DFT results

Ag9GaTeS5 (P213) by r2SCAN+rVV10 => mean atomic volume 20 Å³/atom